Calculated properties

A Ni_Co center (next to 9 Co and 3 Rh) in RhCo₂Ag [P3m1] (1 of 18 replaced) was studied in r2SCAN+rVV10 (remark: doubtful: the cells may differ in a second way, such as a distortion that only some of them made, so their differences needn't come from the stated change), where its density of states within about 0.4 eV of the Fermi level equals 0.740 states/eV per atom.